{"formula": "hexagonal ordered Si0.5Ge0.5", "sg": "#187", "case": "+1.5% (10-10) biaxial strain, out-of-plane dimension fixed", "xc": "Tersoff (force field)", "energy relative to the unstrained cell [meV/atom]": 6.134, "mean in-plane stress, positive in tension [GPa]": 2.981}